DFT results

1. Ga5P3Se3 in Pmm2: DFT (r2SCAN) rms displacement along one axis at 0 K (Ga) 0.043 Å, rms displacement along one axis at 0 K (P) 0.047 Å, rms displacement along one axis at 0 K (Se) 0.044 Å
2. cubic Laves phase HfNi2: DFT (r2SCAN) rms displacement along one axis at 0 K (Hf) 0.037 Å, rms displacement along one axis at 0 K (Ni) 0.041 Å
3. Rb3MnH5 in I4/mcm: DFT (r2SCAN) rms displacement along one axis at 0 K (Rb) 0.058 Å, rms displacement along one axis at 0 K (Mn) 0.058 Å, rms displacement along one axis at 0 K (H) 0.184 Å
4. MgZn3F8 in Cm: DFT (r2SCAN) rms displacement along one axis at 0 K (Mg) 0.052 Å, rms displacement along one axis at 0 K (Zn) 0.044 Å, rms displacement along one axis at 0 K (F) 0.068 Å
5. Ca2HfZrN4 in P2/m: DFT (r2SCAN) rms displacement along one axis at 0 K (Ca) 0.043 Å, rms displacement along one axis at 0 K (Hf) 0.028 Å, rms displacement along one axis at 0 K (Zr) 0.033 Å, rms displacement along one axis at 0 K (N) 0.053 Å
6. AuInS in P2_1/c: DFT (r2SCAN) rms displacement along one axis at 0 K (Au) 0.036 Å, rms displacement along one axis at 0 K (In) 0.041 Å, rms displacement along one axis at 0 K (S) 0.051 Å
7. Cu2B2Se3S in C2: DFT (r2SCAN) rms displacement along one axis at 0 K (Cu) 0.048 Å, rms displacement along one axis at 0 K (B) 0.058 Å, rms displacement along one axis at 0 K (Se) 0.037 Å, rms displacement along one axis at 0 K (S) 0.045 Å
8. ScGaAl2S6 in C2/c: DFT (r2SCAN) rms displacement along one axis at 0 K (Sc) 0.049 Å, rms displacement along one axis at 0 K (Ga) 0.053 Å, rms displacement along one axis at 0 K (Al) 0.052 Å, rms displacement along one axis at 0 K (S) 0.054 Å
9. CaPtSi3 in I4mm: DFT (r2SCAN) rms displacement along one axis at 0 K (Ca) 0.052 Å, rms displacement along one axis at 0 K (Pt) 0.030 Å, rms displacement along one axis at 0 K (Si) 0.052 Å
10. Na3BeAlSi2O8 in P2_12_12: DFT (r2SCAN) rms displacement along one axis at 0 K (Na) 0.065 Å, rms displacement along one axis at 0 K (Be) 0.059 Å, rms displacement along one axis at 0 K (Al) 0.044 Å, rms displacement along one axis at 0 K (Si) 0.041 Å, rms displacement along one axis at 0 K (O) 0.058 Å
11. CdSiN2 in Pna2_1: DFT (r2SCAN) rms displacement along one axis at 0 K (Cd) 0.036 Å, rms displacement along one axis at 0 K (Si) 0.039 Å, rms displacement along one axis at 0 K (N) 0.050 Å
12. calcium ferrite-type CaAl2O4 in Pnma: DFT (r2SCAN) rms displacement along one axis at 0 K (Ca) 0.041 Å, rms displacement along one axis at 0 K (Al) 0.042 Å, rms displacement along one axis at 0 K (O) 0.049 Å
13. Ag3Mn3TiS8 in R-3m: DFT (r2SCAN) rms displacement along one axis at 0 K (Ag) 0.052 Å, rms displacement along one axis at 0 K (Mn) 0.047 Å, rms displacement along one axis at 0 K (Ti) 0.064 Å, rms displacement along one axis at 0 K (S) 0.057 Å
14. In2TeO6 in P321: DFT (r2SCAN) rms displacement along one axis at 0 K (In) 0.033 Å, rms displacement along one axis at 0 K (Te) 0.028 Å, rms displacement along one axis at 0 K (O) 0.054 Å
15. Sr2LaF8 in Immm: DFT (r2SCAN) rms displacement along one axis at 0 K (Sr) 0.041 Å, rms displacement along one axis at 0 K (La) 0.036 Å, rms displacement along one axis at 0 K (F) 0.067 Å
16. BaLa2Sc2O7 in P4_2/mnm: DFT (r2SCAN) rms displacement along one axis at 0 K (Ba) 0.037 Å, rms displacement along one axis at 0 K (La) 0.033 Å, rms displacement along one axis at 0 K (Sc) 0.039 Å, rms displacement along one axis at 0 K (O) 0.061 Å